First-principles data

[r²SCAN] trigonal BeCd2Zn3Te6 (space group P3m1): min. optical phonon freq. at Γ (imag. as negative) = 21.91 cm^-1
[PBEsol] orthorhombic ordered Cd0.5Hg0.5S0.5Te0.5 (space group Pmm2), biaxially strained by -0.8% in the (001) plane: min. optical phonon freq. at Γ (imag. as negative) = 12.12 cm^-1
[WC] tetragonal AgZn2BO4 (space group I-42m): min. optical phonon freq. at Γ (imag. as negative) = 69.89 cm^-1
[r2SCAN+D3(BJ)] monoclinic BaZrSi2O7 (space group C2), constrained to the SrZrSi2O7 lattice: min. optical phonon freq. at Γ (imag. as negative) = -36.27 cm^-1, mean high-frequency relative permittivity = 3.336, n∞ (orientational average) = 1.827
[HSE06] triclinic ordered AgIn0.5Al0.5TeSe (space group P1): min. optical phonon freq. at Γ (imag. as negative) = 32.24 cm^-1
[MACE-MPA-0 (machine-learned potential)] orthorhombic WAlS4 (space group Cmmm), shear strain of +3.6% between the [100] and [001] directions: min. optical phonon freq. at Γ (imag. as negative) = -108.6 cm^-1
[PBEsol] Li2LaAlO4 (space group I-42m), +0.8% biaxial strain in the (110) plane: min. optical phonon freq. at Γ (imag. as negative) = 170.8 cm^-1, mean high-frequency relative permittivity = 3.844, n∞ (orientational average) = 1.961
[r²SCAN] monoclinic AgCuGa2Te3S (space group Cm), biaxially strained by -1.5% in the (001) plane: min. optical phonon freq. at Γ (imag. as negative) = 40.30 cm^-1
[HSE06] stannite Cu2CdSnS4 (space group I-42m), at 1.5 GPa: min. optical phonon freq. at Γ (imag. as negative) = 60.70 cm^-1
[r²SCAN] monoclinic KLa2NbO6 (space group C2/m), +2% biaxial (001) strain at constant perpendicular cell length: min. optical phonon freq. at Γ (imag. as negative) = 81.97 cm^-1
[PBEsol] hexagonal ZrGe2 (space group P6_222): min. optical phonon freq. at Γ (imag. as negative) = 95.52 cm^-1
[PET-OMAD-S (machine-learned potential)] rhombohedral ordered Mg0.25Hg0.75S0.5Te0.5 (space group R3m): min. optical phonon freq. at Γ (imag. as negative) = 14.00 cm^-1